Calculations on a Fe3Ni(0001) slab (No. 166) (thickness t = 4.0 Å) with HSE06 (remark: doubtful: it includes the strain energy of another functional's geometry) yield a γ_surf of 2.20 J m⁻².
Calculations on Hf2TiMoSi2 (No. 11) with HSE06 yield a DOS near EF (about ±0.4 eV) of 0.487 states/eV per atom.
With r2SCAN, we obtain for a Co atom occupying a Zn lattice site (CoZn) in ZrZnInAl (No. 47) (substituted fraction x = 1/8) a DOS near EF (about ±0.4 eV) of 0.284 states/eV per atom, a spin polarization near the Fermi level of -6.39 %, a total spin magnetic moment of the cell of 1.766 μB and a largest local spin magnetic moment μ_spin of 1.823 μB.
With PBEsol, we obtain for an Ag3ZnIn3(0001) slab (No. 194) (thickness t = 4.5 Å) a γ_surf of 0.82 J m⁻².
With vdW-DF3-opt2, we obtain for Sc3S2 (No. 166) a DOS near EF (about ±0.4 eV) of 0.823 states/eV per atom.
Calculations on neutral Xe in an interstitial position (Xe_i) in PtRh2S4 (No. 141) (28-atom simulation cell, with respect to the elemental phases) with PBEsol yield a formation energy E_f of 7.19 eV.
Calculations on Zn2SiO4 (No. 122) with HSE06 yield a calculated maximum bandgap in the neighbourhood of the Fermi energy of 4.687 eV and a calculated HOMO-LUMO energy gap ΔEHL of 4.687 eV. When Zn2SiO4 (willemite, R-3) is measured, the band gap is 5.4 eV.
With HSEsol+SOC, we obtain for a neutral O interstitial in In5AlN5As (P1) (24-atom cell) a DOS near EF (about ±0.4 eV) of 0.047 states/eV per atom.